First-principles data

ZrAu2Al in Fm-3m | TM | formation energy from the elements -0.50 eV per atom
SSe3 in C2, C2 chemical order, 0% hetero-pairs | LDA (remark: doubtful: it includes the strain energy of another functional's geometry) | formation energy from the elements 0.10 eV per atom
CdZnO2 in I-42d | PBEsol | formation energy from the elements -1.24 eV per atom
CGe3Si in Cm | SevenNet-l3i5 (machine-learned potential) | formation energy from the elements 0.32 eV per atom
Al5As3Bi3In in P3m1 | HSE06 | formation energy from the elements -0.23 eV per atom
HgPb2S2Te in I-4m2 | r²SCAN | formation energy from the elements -0.29 eV per atom
AgAlLiScSe4 in Aem2 | PBEsol | formation energy from the elements -0.93 eV per atom
Ti2ZnN in Cmcm | PET-OMat-S (machine-learned potential) | formation energy from the elements -1.11 eV per atom
Ag2SiTe3 in Imm2 | MACE-MPA-0 (machine-learned potential) | formation energy from the elements -0.10 eV per atom
BaIn2Mn2 in I4/mmm | r²SCAN | formation energy from the elements -0.19 eV per atom
Cd2O6Sn3Zn in P4mm | LDA (remark: doubtful: it includes the strain energy of another functional's geometry) | formation energy from the elements -1.07 eV per atom
AuInSe3Zn in Cm | MACE-MPA-0+D3(BJ) (machine-learned potential) | formation energy from the elements -0.39 eV per atom
F2Fr3H in P-3m1 | r²SCAN+SOC | formation energy from the elements -1.91 eV per atom
MnPtSi2 in P21 | PBEsol | formation energy from the elements -0.51 eV per atom
Ni2PdSn in P4/mmm | PET-OMat-S (machine-learned potential) | formation energy from the elements -0.26 eV per atom
K3Nb2S11 in C2/c | AM05 (remark: doubtful: it includes the strain energy of another functional's geometry) | formation energy from the elements -0.81 eV per atom
ordered CuGa0.5Al0.5O2 in P-3m1 | SevenNet-l3i5 (machine-learned potential) | formation energy from the elements -1.70 eV per atom
CdAl4Sb4Se in R3m | r²SCAN | formation energy from the elements -0.37 eV per atom
A15 Cr3Pt | r²SCAN (remark: doubtful: a missing or small moment may come from starting with too little spin, or none) | formation energy from the elements 0.21 eV per atom
MnFe3 in P4/mmm | PET-OMat-S (machine-learned potential) | formation energy from the elements 0.04 eV per atom
TiInF6 in R-3 | WC (remark: doubtful: it includes the strain energy of another functional's geometry) | formation energy from the elements -2.88 eV per atom
Rh3SbZn2 in P-3m1 | RPA@r²SCAN | formation energy from the elements -0.51 eV per atom
C18H10Cl2O2Se2 in P-1 | HSE06+D3(BJ) (remark: doubtful: it includes the strain energy of another functional's geometry) | formation energy from the elements -0.08 eV per atom
CuF4Pt in Immm | PBEsol | formation energy from the elements -1.18 eV per atom